Computed values

HSE06 run on H_i near Al2O3/In-terminated InP(001), 1.7 Å into the InP from interface 2, the lower cation-terminated (001) face of InP against Al2O3, bonded to 1 P at charge +1, bonded to 1 P at charge -1 (remark: one site in one model; one charge is only metastable; this method missed its lab check; includes rebonding) finished: vertical charge transition level above the InP VBM (charge 0 → +1) = 0.98 eV, Franck-Condon shift in the final state of the 0 → +1 charge transition = 0.54 eV, total mass-weighted displacement, +1/0 = 6.1 amu^½ Å